DFT results

La6IrCo (R-3), Ni substituting for Co, 1 in 4 | PBEsol | substitution energy -0.1 eV